[r²SCAN with independent particles and HSE06's gap, where absorption reaches 1 per μm] Sr5Hg7Ti12O36 in P-1, No. 2: photon energy at α = 1 × 10⁴ cm⁻¹ = 3.36 eV